| compound | system | theory | remark | nearest-neighbour distance from adsorbate Mo to surface Mo [angstrom] | shortest adsorbate-to-substrate Br–Mo bond distance [angstrom] | shortest adsorbate-to-substrate O–Mo bond distance [angstrom] | d_max(Mo-Br) within the adsorbate [angstrom] | internal Mo-O bond length of the adsorbate [angstrom] |
|---|---|---|---|---|---|---|---|---|
| MoOBr3 adsorbed on O-precovered Mo(110) with 8.0 O atoms per nm² | slab area 1.12 × 10⁻¹⁴ cm² per cell | rev-vdW-DF2 | the layer rearranges into a higher form than its reference, and a lower one may exist | 2.52 | 2.71 | 2.07 | 2.71 | 2.12 |